Computed values

[r2SCAN] tetragonal Pt9AgCu2 (P4/mmm, No. 123): unit cell dimension a = 3.901 angstrom, c-axis length = 11.68 angstrom
[HSE06] trigonal BaAl2Ti2O8 (P-3, No. 147), neutral titanium-on-aluminum antisite defect, 26-atom host supercell: calculated largest gap near E_F = 4.825 eV, calculated occupied-unoccupied gap = 0.372 eV, total spin moment per cell = 1 μ_B, largest local spin magnetic moment μ_spin = 0.608 μ_B
[PBEsol] tetragonal Ta2Au (I4/mcm, No. 140): density of states N(E) averaged over approximately E_F ± 0.4 eV = 0.812 states/eV per atom
[SCAN+rVV10] orthorhombic ordered Mg0.5Hg0.5Te (Pmn21, No. 31), (100) surface plane, 6.9 Å thin film: ionization energy = 5.45 eV
[PBEsol] tetragonal Ti5Mn4Cu (P4/mmm, No. 123), (110) surface plane, 8.4 Å thin film: density of states N(E) averaged over approximately E_F ± 0.2 eV = 1.119 states/eV per atom, degree of spin polarisation around E_F = -20.56 %, largest local spin magnetic moment μ_spin = 2.062 μ_B
[SG4] tetragonal HfTiNi2Cu2Ga2 (P-4m2, No. 115), neutral missing titanium atom, 32-atom host supercell: density of states N(E) averaged over approximately E_F ± 0.4 eV = 0.508 states/eV per atom
[r2SCAN] LaPt2Ge (Cmcm), (100) surface, 10.2 Å film: mean NN distance = 2.598 angstrom, height difference between the highest and lowest nuclei in the film = 8.771 angstrom, shortest nearest-neighbor distance = 2.406 angstrom
[PBEsol] SrRh2As2 (P21/c), (100) surface, 8.4 Å film: surface formation energy = 0.92 J/m²